At the rev-vdW-DF2//r²SCAN+rVV10 level, GaN(0001), with NH2 on three in four of the top Ga atoms and NH3 on the rest, after adsorbing 1.9 HCl per nm² (1.05 nm² cell) (remark: a rebuilt layer, which a real surface needn't reach; the polar slab has an unscreened field) shows a ΔE_vac vs. the unmodified surface (referenced to the potential deep in the slab) of 0.72 eV.
According to r²SCAN+rVV10, initially bare 4H-SiC(11-20), after adsorbing 11.2 H per nm² (1.07 nm² cell) (remark: this method missed its lab check on level shifts) has a ΔE_vac vs. the unmodified surface (referenced to the potential deep in the slab) of -0.79 eV.